{"compound": "HfRuN", "space_group": "Pm, monoclinic", "system": "constrained to the HfZrN lattice", "method": "DFT-r2SCAN", "mean distance to the nearest neighbour [Å]": 2.172, "mean distance from the Ru site to its 3 nearest neighbours [Å]": 2.224}
{"compound": "TiNbSi2", "space_group": "Fm-3m", "method": "MACE-MPA-0 (machine-learned potential)", "remark": "without LO-TO splitting", "highest zone-center phonon [cm⁻¹]": 201}